[GGA-PBEsol] ikunolite (Bi4S3) (space group R-3m): DOS within ~0.2 eV of EF = 0.176 states/eV per atom, arithmetic mean of the Voigt and Reuss shear moduli = 18.34 GPa, VRH Young's modulus = 48.12 GPa, elastic stiffness coefficient c11 = 80.87 GPa, elastic stiffness coefficient c12 = 39.89 GPa, elastic stiffness coefficient c13 = 31.38 GPa
[PET-OMAD-S (machine-learned potential)] BeCdSi2P4 (space group I-4): mean atomic volume = 18.6 Å^3/atom